## Si<sub>27</sub>C<sub>18</sub>O<sub>45</sub>H<sub>54</sub> model of porous organosilicate glass (SiCOH) with two methyls for every three silicon atoms, reaction Si-CH3 + H2S → Si-SH + CH4 of one molecule with one Si-CH3 bond, at a typical Si–C linkage of 1.84 Å, target Si bonded to 3 O and 1 C, leaving C to 3 H and 1 Si, with Si–C–X angles of 110°, 111° and 111°
PBE0-D3(BJ) on r2SCAN+rVV10 geometries results
remark: not checked against measurements; the glass is a bond-switching model
energy of the molecule beside the bond before it reacts (relative to the free gas and the empty glass): -0.40 eV

## P-doped silica glass (PSG, atomic P/Si = 1/8, Si<sub>32</sub>P<sub>4</sub>O<sub>74</sub> supercell), reaction P-O + H2S → P-SH + H-O of one molecule with one P-O bond, one reaction site chosen for a low transition state: 1.58 Å bond, attacked P 4-fold coordinated by O, leaving O linked to 1 P and 1 Si at 143° from the bond
r2SCAN+rVV10 results
remark: not checked against measurements; the glass is a bond-switching model
energy of the molecule beside the bond before it reacts (relative to the free gas and the empty glass): -0.45 eV

## amorphous Ta3N5, reaction Ta-N + CH3OH → Ta-OCH3 + H-N of one molecule with one Ta-N bond, at one 2.11 Å bond picked for a low transition state, with the attacked Ta bonded to 6 N, and the leaving N to 4 Ta at angles of 95°, 119° and 148° to the bond
PBE0-D3(BJ) on r2SCAN+rVV10 geometries results
remark: not checked against measurements; a learned potential made the glass; other bonds change too; the search is unsure in glasses with a metal
energy of the molecule beside the bond before it reacts (relative to the free gas and the empty glass): 0.27 eV

## a-SiCN:H with 21 at.% H (modeled as Si<sub>46</sub>N<sub>32</sub>C<sub>26</sub>H<sub>28</sub>), reaction Si-C + HCl → Si-Cl + H-C of one molecule with one Si-C bond, at one bond of length 1.94 Å chosen for a low saddle-point energy, nearest neighbours 2 N and 2 C for the attacked Si and 4 Si for the leaving C (at 85°, 91° and 134° relative to the bond)
rev-vdW-DF2 on r2SCAN+rVV10 geometries results
remark: not checked against measurements; the glass is a bond-switching model; this glass's gap and easiest reactions may be those of defects
energy of the molecule beside the bond before it reacts (relative to the free gas and the empty glass): -0.59 eV

## amorphous SiBCN network in which 8% of the atoms are hydrogen (simulation cell Si<sub>28</sub>B<sub>24</sub>N<sub>54</sub>C<sub>8</sub>H<sub>10</sub>), reaction Si-N + CH3OH → Si-OCH3 + H-N of one molecule with one Si-N bond, at one 1.77 Å bond picked for a low transition state, with the attacked Si bonded to 3 N and 1 C, and the leaving N to 1 H, 1 B and 1 Si at angles of 108° and 146° to the bond
PBE0-D3(BJ) on r2SCAN+rVV10 geometries results
remark: not checked against measurements; the glass is a bond-switching model; other bonds change too; this glass's gap and easiest reactions may be those of defects
energy of the molecule beside the bond before it reacts (relative to the free gas and the empty glass): -0.32 eV

## HfSiO<sub>4</sub> with an amorphous structure, reaction Hf-O + CH3OH → Hf-OCH3 + H-O of one molecule with one Hf-O bond, single representative site, r(Hf–O) = 2.19 Å, 7 O on the attacked Hf, 1 Si + 2 Hf on the leaving O, angles to the bond 87°/136°
rev-vdW-DF2 on r2SCAN+rVV10 geometries results
remark: not checked against measurements; a learned potential made the glass; other bonds change too; the search is unsure in glasses with a metal
energy of the molecule beside the bond before it reacts (relative to the free gas and the empty glass): -0.89 eV

## Si<sub>4</sub>O<sub>5</sub>N<sub>2</sub> with an amorphous structure, reaction Si-N + H2 → Si-H + H-N of one molecule with one Si-N bond, one site selected as typical, initial bond length 1.74 Å, attacked Si linked to 2 O and 2 N, leaving-group N to 3 Si at 115° and 126° to the bond being broken
r2SCAN on r2SCAN+rVV10 geometries results
remark: not checked against measurements; a learned potential made the glass
energy of the molecule beside the bond before it reacts (relative to the free gas and the empty glass): 0.12 eV

## amorphous TiO2, reaction Ti-O + H2S → Ti-SH + H-O of one molecule with one Ti-O bond, at one 1.88 Å bond picked for a low transition state, with the attacked Ti bonded to 6 O, and the leaving O to 3 Ti at angles of 94° and 131° to the bond
rev-vdW-DF2 on r2SCAN+rVV10 geometries results
remark: not checked against measurements; a learned potential made the glass; other bonds change too; the search is unsure in glasses with a metal; includes a lasting rearrangement of the glass
energy of the molecule beside the bond before it reacts (relative to the free gas and the empty glass): 0.35 eV

## non-crystalline SiC hydrogenated to 42 at.% H (cell formula Si<sub>40</sub>C<sub>44</sub>H<sub>60</sub>), reaction Si-Si + H2S → Si-SH + H-Si of one molecule with one Si-Si bond, reaction at one typical bond 2.47 Å long, with 3 C and 1 Si around the attacked silicon and 3 C and 1 Si around the outgoing one, whose remaining bonds lie 101°, 110° and 119° from the reacting bond
r2SCAN+rVV10 results
remark: not checked against measurements; the glass is a bond-switching model
energy of the molecule beside the bond before it reacts (relative to the free gas and the empty glass): 2.08 eV

## organosilicate glass (SiCOH) with CH3/Si = 1 (Si<sub>22</sub>C<sub>22</sub>O<sub>33</sub>H<sub>66</sub> model), reaction Si-CH3 + H2S → Si-SH + CH4 of one molecule with one Si-CH3 bond, one site picked for a low-lying TS, d(Si–C) = 1.85 Å, attacked Si bound to 2 O + 2 C, leaving C to 3 H + 1 Si, ∠Si–C–X = 111°, 111°, 113°
rev-vdW-DF2 on r2SCAN+rVV10 geometries results
remark: not checked against measurements; the glass is a bond-switching model
energy of the molecule beside the bond before it reacts (relative to the free gas and the empty glass): -0.34 eV

## WO<sub>3</sub> with an amorphous structure, reaction W-O + NH3 → W-NH2 + H-O of one molecule with one W-O bond, single site chosen for a low-energy product: bond length 1.83 Å, W under attack with 6 O neighbors, departing O with 2 W neighbors and a bond angle of 112°
r2SCAN+rVV10 results
remark: not checked against measurements; a learned potential made the glass; other bonds change too; its cells are open ones, with large voids; the search is unsure in glasses with a metal
energy of the molecule beside the bond before it reacts (relative to the free gas and the empty glass): -1.57 eV

## hydrogenated amorphous silicon, with 10% H (modelled as H12Si108), reaction Si-H + NH3 → Si-NH2 + H2 of one molecule with one Si-H bond, at one 1.5 Å bond picked as typical, with the attacked Si bonded to H at 1.50, Si at 2.33, Si at 2.35 and Si at 2.48 Å, and the leaving H to 1 Si
r2SCAN on r2SCAN+rVV10 geometries results
remark: not checked against measurements; a learned potential made the glass; other bonds change too; some cells of the glass have a lower form; the molecule is no longer intact at the start
energy of the molecule beside the bond before it reacts (relative to the free gas and the empty glass): 0.88 eV

## GeSe<sub>2</sub> with an amorphous structure, reaction Ge-Se + H2S → Ge-SH + H-Se of one molecule with one Ge-Se bond, single reaction site picked for a low TS: breaking bond 2.4 Å, first shell of attacked Ge 4 Se, first shell of leaving Se 2 Ge, angle at leaving atom 81°
r2SCAN on r2SCAN+rVV10 geometries results
remark: not checked against measurements; a learned potential made the glass
energy of the molecule beside the bond before it reacts (relative to the free gas and the empty glass): -0.14 eV

## BSG (Si<sub>30</sub>B<sub>8</sub>O<sub>72</sub>, B:Si = 4:15), reaction Si-O + H2 → Si-H + H-O of one molecule with one Si-O bond, for one representative 1.62 Å Si–O bond, attacked Si coordinated by 4 O, leaving O by 2 Si, Si–O–Si angle 136°
r2SCAN+rVV10 results
remark: not checked against measurements; the glass is a bond-switching model
energy of the molecule beside the bond before it reacts (relative to the free gas and the empty glass): 0.07 eV

## Si-rich a-SiN:H with 13 at.% H (Si<sub>52</sub>N<sub>56</sub>H<sub>16</sub> model), reaction Si-N + HCl → Si-Cl + H-N of one molecule with one Si-N bond, one bond chosen as representative, 1.71 Å long, coordination 4 N at the attacked Si and 3 Si at the leaving N, angles to the bond at that N 105° and 117°
r2SCAN on r2SCAN+rVV10 geometries results
remark: not checked against measurements; the glass is a bond-switching model
energy of the molecule beside the bond before it reacts (relative to the free gas and the empty glass): 0.26 eV

## La<sub>2</sub>Si<sub>2</sub>O<sub>7</sub> with an amorphous structure, reaction La-O + H2 → La-H + H-O of one molecule with one La-O bond, single representative site, r(La–O) = 2.43 Å, 8 O on the attacked La, 1 Si + 2 La on the leaving O, angles to the bond 108°/157°
r2SCAN on r2SCAN+rVV10 geometries results
remark: not checked against measurements; a learned potential made the glass; the search is unsure in glasses with a metal
energy of the molecule beside the bond before it reacts (relative to the free gas and the empty glass): 0.34 eV

## GeS<sub>2</sub> with an amorphous structure, reaction S-S + H2O → S-OH + H-S of one molecule with one S-S bond, selected S–S bond, r = 2.06 Å, low TS energy, attacked S bound to 1 S and 1 Ge, leaving S bound to 1 S and 1 Ge at 106° to the bond
PBE0-D3(BJ) on r2SCAN+rVV10 geometries results
remark: not checked against measurements; a learned potential made the glass
energy of the molecule beside the bond before it reacts (relative to the free gas and the empty glass): -0.28 eV

## borophosphosilicate glass with three B and two P to 14 Si (modelled as Si28B6P4O75), reaction B-O + CH3OH → B-OCH3 + H-O of one molecule with one B-O bond, at one 1.36 Å bond picked as typical, with the attacked B bonded to 3 O, and the leaving O to 1 B and 1 Si at an angle of 124° to the bond
rev-vdW-DF2 on r2SCAN+rVV10 geometries results
remark: not checked against measurements; the glass is a bond-switching model
energy of the molecule beside the bond before it reacts (relative to the free gas and the empty glass): -0.59 eV